SrLa3Mn3CrO12 (space group R3)
functional: r2SCAN+U
lanthanum 5d occupation number per atom: 1.1
DOS-weighted average of E − E_VBM over occupied La 5d states: -4.19 eV
lanthanum 4f occupation number per atom: 0.2
DOS-weighted average of E − E_VBM over occupied La 4f states: -3.26 eV
manganese 3d occupation number per atom: 4.9
DOS-weighted average of E − E_VBM over occupied Mn 3d states: -4.49 eV

K2Zn2TeO6 (space group C2/m)
functional: r2SCAN
potassium 3p occupation number per atom: 5.9
DOS-weighted average of E − E_VBM over occupied K 3p states: -12.44 eV
zinc 3d occupation number per atom: 9.9
DOS-weighted average of E − E_VBM over occupied Zn 3d states: -4.34 eV
tellurium 5s occupation number per atom: 0.7
DOS-weighted average of E − E_VBM over occupied Te 5s states: -9.26 eV

USnTe4 (space group Cmc21)
functional: r2SCAN+rVV10
uranium 6d occupation number per atom: 2.6
uranium 5f occupation number per atom: 2.9
DOS-weighted average of E − E_VBM over occupied U 5f states: -0.74 eV
tin 5s occupation number per atom: 1.9
DOS-weighted average of E − E_VBM over occupied Sn 5s states: -5.81 eV
tin 5p occupation number per atom: 2.0

LaIrCN (space group P4/nmm)
functional: r2SCAN
carbon 2p occupation number per atom: 2.8
occupied C 2p band center relative to the Fermi level: -6.69 eV
nitrogen 2p occupation number per atom: 3.8
occupied N 2p band center relative to the Fermi level: -4.97 eV

Ni2Cu3Ga8 (space group Cmmm)
functional: r2SCAN
nickel 3d occupation number per atom: 8.9
occupied Ni 3d band center relative to the Fermi level: -2.40 eV
copper 3d occupation number per atom: 9.7
occupied Cu 3d band center relative to the Fermi level: -3.91 eV
gallium 4s occupation number per atom: 1.1
occupied Ga 4s band center relative to the Fermi level: -6.94 eV

K2ScNpSe4 (space group P2/m)
functional: r2SCAN+rVV10
potassium 3p occupation number per atom: 6.0
DOS-weighted average of E − E_VBM over occupied K 3p states: -14.76 eV
scandium 3d occupation number per atom: 1.5
neptunium 6d occupation number per atom: 2.0
neptunium 5f occupation number per atom: 4.2
DOS-weighted average of E − E_VBM over occupied Np 5f states: -0.78 eV

monoclinic Pb3(PO4)2 (space group C2/c)
functional: r2SCAN+rVV10
oxygen 2p occupation number per atom: 5.0
DOS-weighted average of E − E_VBM over occupied O 2p states: -2.90 eV

NiP4O11 (space group P-1)
functional: r2SCAN+U
nickel 3d occupation number per atom: 8.1
DOS-weighted average of E − E_VBM over occupied Ni 3d states: -1.85 eV
phosphorus 3p occupation number per atom: 1.1
DOS-weighted average of E − E_VBM over occupied P 3p states: -6.51 eV
oxygen 2p occupation number per atom: 4.9
DOS-weighted average of E − E_VBM over occupied O 2p states: -3.68 eV

K4(H6TeO6)(P4O12)·2H2O (space group C2/c)
functional: r2SCAN
potassium 3p occupation number per atom: 6.0
DOS-weighted average of E − E_VBM over occupied K 3p states: -10.45 eV
hydrogen 1s occupation number per atom: 0.3
DOS-weighted average of E − E_VBM over occupied H 1s states: -5.94 eV
phosphorus 3p occupation number per atom: 1.2
DOS-weighted average of E − E_VBM over occupied P 3p states: -5.23 eV

ZnIn2CrO6 (space group P1)
functional: r2SCAN+U
chromium 3d occupation number per atom: 3.9
DOS-weighted average of E − E_VBM over occupied Cr 3d states: -2.91 eV
oxygen 2p occupation number per atom: 5.0
DOS-weighted average of E − E_VBM over occupied O 2p states: -2.83 eV

Pd8TeSe2 (space group C2/m)
functional: r2SCAN
selenium 4p occupation number per atom: 4.2
occupied Se 4p band center relative to the Fermi level: -5.45 eV

La2RhIrB2N2 (space group P-4m2)
functional: r2SCAN
iridium 5d occupation number per atom: 7.9
occupied Ir 5d band center relative to the Fermi level: -3.18 eV
boron 2p occupation number per atom: 2.1
occupied B 2p band center relative to the Fermi level: -4.69 eV
nitrogen 2p occupation number per atom: 4.0
occupied N 2p band center relative to the Fermi level: -3.75 eV